{"compound": "amorphous HfO2 on monolayer WS2", "system": "Hf atom (bonded to 5 O at 1.91 to 2.18 Å and 1 Cl at 2.74 Å; bonded to the added Cl; 2.3 Å into the amorphous HfO2 from the interface) at an O dangling bond (backed by two Hf) with Cl in place of the O (charge 0; 1.0 Å into the amorphous HfO2 from the interface) in a stack", "method": "HSE06 ΔSCF on HSE06+D3(BJ) geometries", "remark": "atoms' shifts narrowly missed their lab check; one small model of the interface; the frozen core made Hf's shifts 21% too large in test molecules", "ΔE_B(Hf 4f) referenced to the average line position inside the a-HfO2 layer without the defect [eV]": -0.17}
{"compound": "amorphous HfO2 on an amorphous SiO2 substrate", "system": "Hf atom (bonded to 8 O at 2.03 to 2.80 Å; bonded to the added O; 2.1 Å into the amorphous HfO2 from the interface) at interstitial O (charge -2; 2.8 Å into the amorphous HfO2 from the interface) in a stack", "method": "HSE06 ΔSCF", "remark": "atoms' shifts narrowly missed their lab check; one small model of the interface; includes a wider rearrangement of the stack; atoms move off their sites; the frozen core made Hf's shifts 21% too large in test molecules", "ΔE_B(Hf 4f) referenced to the average line position inside the a-HfO2 layer without the defect [eV]": -0.57}
{"compound": "HfO2 on Si(001) with an interfacial SiO2 layer", "system": "Hf atom (bonded to 6 O at 1.95 to 2.49 Å; 0.8 Å into the amorphous SiO2 from the SiO2/HfO2 interface nearest the channel's lower face) in a stack", "method": "PBEsol ΔSCF on HSE06 geometries", "remark": "atoms' shifts narrowly missed their lab check; one small model of the interface; a final state kept from drawing electrons into an empty level; the frozen core made Hf's shifts 21% too large in test molecules; includes this model's interface dipole", "E_B − ⟨E_B⟩ for Hf 4f (average taken inside the amorphous HfO2) [eV]": 0.45, "initial-state ΔBE(Hf 4f) vs. mean line in the a-HfO2 interior [eV]": 0.22, "Hf 4f binding-energy shift due to final-state effects (reference: average line inside the amorphous HfO2 film) [eV]": 0.23}
{"compound": "orthorhombic-phase (100) Hf0.5Zr0.5O2 on top of a-SiO2", "system": "Hf atom (bonded to 1 N at 2.00 Å and 5 O at 2.00 to 2.31 Å; bonded to the added N; 0.6 Å into the orthorhombic Hf0.5Zr0.5O2 from the interface) at an O vacancy with added N (charge -1; 0.8 Å into the orthorhombic Hf0.5Zr0.5O2 from the interface) in a stack", "method": "r2SCAN ΔSCF on HSE06 geometries", "remark": "atoms' shifts narrowly missed their lab check; one small model of the interface; the alloy is an ordered stand-in; the frozen core made Hf's shifts 21% too large in test molecules", "Hf 4f core-level binding-energy shift relative to the mean line inside the defect-free orthorhombic Hf0.5Zr0.5O2 [eV]": -0.71}
{"compound": "ordered Hf0.5Zr0.5O2", "space_group": "Pc", "system": "C–Y defect pair (C_O–Y_Hf), polar orthorhombic phase, Hf and Zr in alternate (001) planes, charge -1, on the O site with 2 Hf at 2.12 to 2.24 Å and 2 Zr at 2.15 to 2.26 Å, atom: Hf with 6 O at 2.04 to 2.22 Å and 1 C at 2.12 Å, 2.1 Å from the defect", "method": "PBEsol ΔSCF on r2SCAN geometries", "remark": "such values missed their lab check, which had only other elements; the frozen core may make Hf's shifts 10 to 20% too large", "Hf 4f XPS chemical shift relative to the defect-free host [eV]": -0.92}